When Sn₄Te₃S [Cmc2₁, orthorhombic] is calculated with HSE06 hybrid DFT (remark: doubtful: it includes the strain energy of another functional's geometry), the mixing energy relative to SnS and SnTe in the Pnma structure is 17.63 meV atom⁻¹.
When a neutral Br antisite on the Bi site (Br_Bi) in BiSr₄Te₂Br [I4/mmm, tetragonal] (32-atom host supercell) is calculated with r2SCAN meta-GGA, the average outward breathing displacement of the defect's nearest neighbours is 0.106 Å and the maximum host-atom displacement Δr_max is 0.146 Å.
We ran DFT (PBEsol) on a neutral C vacancy (next to 2 Hf, 1 Nb and 3 Ta) in HfTa4Nb2C7 [C2/m] (28-atom cell) and found that its DOS within ~0.4 eV of EF is 0.332 states/eV per atom.
When the (101) surface of Ba4AgIn [P4/mmm] (7.9 Å film) is calculated with HISS, the DOS within ~0.2 eV of EF is 0.771 states/eV per atom.